Q: What does r2SCAN with HSE06 band edges give for Zr vacancy in NaRhZrO4 (space group Imma) (in the growth that favours it most)?
A: The formation energy with the Fermi level at midgap is 1.14 eV.

Task: estimate the r2SCAN result for the (10-10) surface of DyPdIn (space group P-62m) (ending in half a plane of DyPdIn over In).
Answer: direction-averaged surface stress (tensile positive) 0.9 N/m

Task: estimate the r2SCAN+rVV10 result for a small electron polaron in SnGeS3 (space group P21/c).
Answer: self-trapping energy 0.27 eV, level position below the CBM 1.20 eV, lattice deformation energy 0.93 eV and hopping barrier 0.27 eV

Task: estimate the r2SCAN+rVV10 result for Ba2SrGe (space group Cmcm).
Answer: calculated single-layer band gap 0.00 eV